Computed values

Formula & Space group & Theory & Result \\
\hline
Ba4Sn3O10 & I4/mmm, No. 139 & r2SCAN & percent change of axes for 1 percent of volume (a) 0.33; percent change of axes for 1 percent of volume (c) 0.35 \\
LaPd2Ga2 & P4/nmm & r2SCAN & percent change of axes for 1 percent of volume (a) 0.38; percent change of axes for 1 percent of volume (c) 0.24 \\
Ag3AsS4 & I-42m, No. 121 & r2SCAN & percent change of axes for 1 percent of volume (a) 0.33; percent change of axes for 1 percent of volume (c) 0.34 \\
Zr5Sn4 & P63/mcm, No. 193 & r2SCAN & percent change of axes for 1 percent of volume (a) 0.32; percent change of axes for 1 percent of volume (c) 0.35 \\
CrO2F2 & P21/c, No. 14 & r²SCAN+rVV10 & percent change of axes for 1 percent of volume (a) 0.49; percent change of axes for 1 percent of volume (b) 0.42; percent change of axes for 1 percent of volume (c) 0.09 \\
LaNi4Si & Cmmm & r2SCAN & percent change of axes for 1 percent of volume (a) 0.41; percent change of axes for 1 percent of volume (b) 0.38; percent change of axes for 1 percent of volume (c) 0.21 \\
Cu2GeS3 & Imm2, No. 44 & r2SCAN & percent change of axes for 1 percent of volume (a) 0.37; percent change of axes for 1 percent of volume (b) 0.31; percent change of axes for 1 percent of volume (c) 0.31 \\
AgCrSnSe2S2 & Imm2, No. 44 & r2SCAN & percent change of axes for 1 percent of volume (a) 0.40; percent change of axes for 1 percent of volume (b) 0.26; percent change of axes for 1 percent of volume (c) 0.34 \\
Ag3Zn2F7 & I4/mmm & r2SCAN & percent change of axes for 1 percent of volume (a) 0.36; percent change of axes for 1 percent of volume (c) 0.28 \\
TiPd2 & I4/mmm, No. 139 & r2SCAN & percent change of axes for 1 percent of volume (a) 0.32; percent change of axes for 1 percent of volume (c) 0.36 \\
ReO2 & Pbcn, No. 60 & r2SCAN & percent change of axes for 1 percent of volume (a) 0.41; percent change of axes for 1 percent of volume (b) 0.27; percent change of axes for 1 percent of volume (c) 0.32 \\
CeFe2Si2 & I4/mmm, No. 139 & r2SCAN & percent change of axes for 1 percent of volume (a) 0.34; percent change of axes for 1 percent of volume (c) 0.33 \\
AgZn2AlS4 & I-42m, No. 121 & r2SCAN & percent change of axes for 1 percent of volume (a) 0.33; percent change of axes for 1 percent of volume (c) 0.33 \\
NaCl·2H2O & P21/c, No. 14 & r²SCAN+rVV10 & percent change of axes for 1 percent of volume (a) 0.43; percent change of axes for 1 percent of volume (b) 0.30; percent change of axes for 1 percent of volume (c) 0.38 \\
stillwellite-type BaBPO5 & - & r2SCAN & percent change of axes for 1 percent of volume (a) 0.38; percent change of axes for 1 percent of volume (c) 0.23 \\
Y4CuO7 & C2/m & r2SCAN & percent change of axes for 1 percent of volume (a) 0.10; percent change of axes for 1 percent of volume (b) 0.25; percent change of axes for 1 percent of volume (c) 0.51 \\